DFT results

When CoAgCu2Al6 (P3m1) (+6.75% shear strain between [1-100] and [11-20]) is calculated with DFT-PBEsol, the density of states within about 0.2 eV of the Fermi energy is 0.217 states/eV per atom, the E$_{strain}$ is 12.47 meV atom⁻¹ and the shear stress is 4.014 GPa.

When monoclinic MnTh$_{2}$N$_{3}$ (C2/m, monoclinic) is calculated with DFT (LDA), the formation energy is -1.7 eV atom⁻¹.

When rhombohedral ZnBaC$_{2}$O$_{6}$ (R$\bar{3}$m, rhombohedral) is calculated with DFT-PBEsol, the formation energy is -1.9 eV atom⁻¹.

We ran PET-MAD-S 1.6+D3(BJ) (machine-learned potential) on orthorhombic As$_{4}$S$_{4}$TeSe (Imm2, orthorhombic) (+3% uniaxial strain parallel to [100]) and found that its atomic volume is 29 Å^3/atom.

When tetragonal NbTiPb$_{2}$O$_{6}$ (P4/mmm, tetragonal) is calculated with DFT-r2SCAN, the formation energy is -2.4 eV atom⁻¹.

We ran DFT (LDA) on tetragonal CdCu$_{2}$O$_{4}$ (I4$_{1}$/amd, tetragonal) (at the lattice parameters of Cu$_{2}$ZnO$_{4}$) and found that its average distance from each atom to its closest neighbor is 1.863 Å and its ⟨d⟩ from the Cd site to its 4 NNs is 2.097 Å.

When rhombohedral GeSi$_{3}$C (R3m, rhombohedral) ((0001)-plane biaxial strain: +1.2%) is calculated with MACE-MPA-0 (machine-learned potential), the E$_{strain}$ is 2.310 meV atom⁻¹ and the mean in-plane stress (negative in compression) is 1.830 GPa.

When hexagonal CrTaC$_{2}$ (P$\bar{6}$m2, hexagonal) (at a pressure of 5 GPa) is calculated with DFT-PBE, the volumetric change is -1.934 %.